Calculations on polar orthorhombic (Pca21) Hf0.5Zr0.5O2 with La on 3.12% of the cation sites and P on 3.12% of the cation sites (stress-free, one quasi-random Hf15Zr15LaPO64 cell) with r2SCAN+rVV10 yield a Z*(La), mean of 4.32 e, a Z*(Hf), mean of 5.24 e, a Z*(Zr), mean of 5.32 e, a Z*(P), mean of 4.11 e and a Z*(O), mean of -2.61 e.